{"formula": "gaseous BF2(OH2)", "case": "name: aquadifluoroboron", "xc": "binary-encounter-Bethe (BEB) theory on G0W0 levels//ωB97X-D3(BJ)", "remark": "this method missed its lab check", "peak electron-impact total ionization cross section (TICS) [Å²]": 6.65}
{"formula": "the reaction SiH2I2* → SiH2I* + I* on Ni/Si-terminated NiSi(111) precovered with 8.6 CO per nm²", "case": "1.16 nm² cell", "xc": "harmonic transition-state theory on RPBE//rev-vdW-DF2", "remark": "the layer rearranges into a higher form than its reference, and a lower one may exist", "log₁₀ of the reaction probability per gas-surface collision at 300 °C, without blocking by the layer": -31.6}
{"formula": "OH⁻ + N(CH3)4⁺ cleavage of SiF3-H at its Si-H bond in water", "case": "3 more waters included explicitly, 1 mol dm⁻³ etchant with its components already associated, proceeds associatively, not by the lowest path found", "xc": "ωB97M-V/SMD//B3LYP-D4", "remark": "this method missed its lab check; rough, as a constrained structure stands in for a saddle", "Gibbs free energy barrier at 25 °C (largest rise from the reactants or any preceding minimum) [kJ/mol]": 111.3}
{"formula": "Ni interface diffusion at the Cu(111) ∥ β-Si3N4(0001) CSL interface", "case": "coincidence-site match of 9:1 surface cells, θ = 0°, Si3N4 strain -0.3%, -0.3%", "xc": "RPBE", "remark": "the same calculation in r2SCAN missed its lab check; an idealized interface", "Q along [-101] (formation + migration) [eV]": 1.89, "Q along [1-21] (formation + migration) [eV]": 1.89, "activation energy in the easiest direction minus the bulk value [eV]": -0.09, "Q_gb,min − Q_bulk + E_seg [eV]": -0.29}
{"formula": "amorphous In-Zn-O with In:Zn = 1:3", "case": "O atom (bonded to 2 In and 2 Zn; 3.24 Å from the defect) at an O vacancy holding one H (charge -1; as H on metal; the missing O was bonded to 3 In and 1 Zn; nearest metals Zn at 1.8 Å, In at 1.9 Å, Zn at 2.0 Å, In at 2.8 Å and In at 3.7 Å)", "xc": "LAK on r2SCAN geometries", "remark": "such values missed their lab check; a learned potential made the glass; it may ionize in a larger cell; metals trap two of the electrons, and in HSE06 such forms are almost never as stable as charge +1; includes a lasting rearrangement of the glass", "nuclear quadrupole coupling constant C_Q of ¹⁷O [MHz]": 1.92}
{"formula": "bare rutile TiO2(110)", "case": "ordered monolayer of the carboxylic acid C9H18O2 (R-COOH → RCOO* + H*, R = octyl, H* on a surface anion)", "xc": "r2SCAN+rVV10 on rev-vdW-DF2 geometries", "remark": "this kind of calculation missed its lab check; sensitive to the slab's thickness; at one density or more, not every molecule is bonded to the surface; at one density or more, protons moved, so the layer isn't quite the equation's product", "packing density with the lowest energy per molecule among 2.61, 3.49 and 5.23 [molecules/nm²]": 2.61}
{"formula": "surface-hydroxylated α-Al2O3(0001) with bridge-bonded OH at an areal density of 15.3 nm⁻²", "case": "band of the O-H stretch of weakly hydrogen-bonded OH bonded to two Al (the higher in wavenumber of 2 such; one mode per cell) at the reacting site before the step O-SiMe3* + AlMe3 → O-AlMe2* + SiMe4 (earlier: SiMe3(NMe2) binds at O-H and loses NMe2 as HNMe2), simulation cell of 1.4 nm²", "xc": "r2SCAN+rVV10", "remark": "such values missed their lab check in r2SCAN+rVV10", "harmonic wavenumber [cm-1]": 3890, "harmonic frequency with H replaced by D [cm-1]": 2831}
{"formula": "dissociation of aqueous [Ce(C4H5O6)(H2O)6]²⁺ into [Ce(C4H4O6)(H2O)6]⁺ and H⁺", "case": "ligand, in any protonation state: L-tartrate", "xc": "ωB97M-V/C-PCM//B3LYP-D4 with no outer waters and a literature proton hydration energy", "remark": "the same calculation in ωB97M-V/SMD missed its lab check", "ionisation constant pKa at 25 °C": -5.7}
{"formula": "wurtzite AlN", "sg": "P63mc", "case": "Ca on Al's site next to a vacancy of N, charge -1, spin 1/2, about C1 symmetry, nucleus: Al with 3 N at 1.88 to 1.94 Å, 3.17 Å from the atom with the most spin", "xc": "PBEsol on HSE06 geometries", "net spin within the atom's Voronoi cell [electrons]": 0.122}
{"formula": "vanadium carbide VC", "sg": "#225", "case": "[100] tensile deformation with full transverse and shear relaxation", "xc": "DFT-r2SCAN", "remark": "past the first instability in r2SCAN", "separation of the vanadium–carbon neighbours most extended by the load at 5% applied tensile strain [Å]": 2.176, "separation of the vanadium–carbon neighbours most extended by the load at 7.5% applied tensile strain [Å]": 2.228, "separation of the vanadium–carbon neighbours most extended by the load at 10% applied tensile strain [Å]": 2.280, "separation of the vanadium–carbon neighbours most extended by the load at 12.5% applied tensile strain [Å]": 2.331, "separation of the vanadium–carbon neighbours most extended by the load at 15% applied tensile strain [Å]": 2.383, "separation of the vanadium–carbon neighbours most extended by the load at 17.5% applied tensile strain [Å]": 2.435}
{"formula": "gaseous Ru(CO)2(tBu-dad)", "case": "name: dicarbonyl(1,4-di-tert-butyl-1,4-diazabutadiene)ruthenium", "xc": "ωB97M-V//ωB97X-D3(BJ)", "remark": "not checked against measurements; a ground state's spin is unsure", "vertical ionization energy [eV]": 5.91, "first adiabatic ionization energy [eV]": 5.59, "electron affinity at the fixed neutral geometry [eV]": 1.49, "AEA [eV]": 1.67}
{"formula": "phosphorus-doped R3m InGaZnO4 with a dopant concentration of 1.4×10²¹ cm⁻³ (11.1% of the zinc sites)", "case": "periodically doped crystal, Ga and Zn segregated by layer, neutral dopants in a C_s configuration, cell held at the pristine r2SCAN size and shape, no spin-orbit interaction", "xc": "TASK on r2SCAN geometries", "remark": "the same calculation in HSE06 missed its lab check; the host is distorted throughout the cell; another form is close in energy, and other methods may prefer it", "calculated band-gap change ΔE_g for jellium electron doping of the pure host to the same carrier concentration [eV]": -0.034, "blue shift of the absorption edge of the undoped host at the same electron concentration in jellium [eV]": 1.243, "conductivity effective mass of the undoped host with an equal electron concentration in jellium [mₑ]": 0.473, "Drude plasma frequency of the pristine host with the same electron concentration and a uniform compensating background [eV]": 1.99}
{"formula": "the reaction Al(EtCp)(CH3)* → Al(EtCp)* + CH3* on Al-terminated Ni2Al3(10-11)", "xc": "RPBE//rev-vdW-DF2", "remark": "an adsorbate's ring lies on the surface, and has nearly left its metal; the barrier may be too low, as DFT didn't follow the whole path", "activation energy from the adsorbed reactant [eV]": 0.12}
{"formula": "diffusion of the O interstitial or interstitialcy along the Σ17 (410)[001] symmetric tilt grain boundary in rock-salt TiN", "xc": "DFT-PBEsol", "remark": "not checked against measurements", "migration barrier along [001] [eV]": 1.09, "migration barrier along [1-40] [eV]": 4.23, "minimum migration barrier over directions, relative to the bulk value [eV]": 0.25, "migration barrier in the easiest direction minus the bulk's, plus the segregation energy [eV]": -5.52}
{"formula": "monoclinic (P21/c) Hf0.25Zr0.75O2 with Y on 6.25% of the cation sites and compensating vacancies on 1.56% of the O sites", "case": "stress-free, one quasi-random Zr23Hf7Y2O63 cell", "xc": "HSE06 on r2SCAN+rVV10 geometries", "remark": "not checked against measurements", "calculated band gap (counting any defect levels) [eV]": 5.18}
{"formula": "gas-phase formation of Mo(OH)2Cl3 and HCl from Mo(OH)Cl4 and H2O by protonolysis", "xc": "transition-state theory with Eckart tunneling on ωB97M-V//ωB97X-D3(BJ)", "remark": "this method missed its lab check on rates", "log10 of the reaction efficiency k/k_coll at 100 °C in the high-pressure limit": -5.8, "log10 of the reaction efficiency k/k_coll at 200 °C in the high-pressure limit": -5.6, "log10 of the reaction efficiency k/k_coll at 300 °C in the high-pressure limit": -5.5, "log10 of the reaction efficiency k/k_coll at 400 °C in the high-pressure limit": -5.3}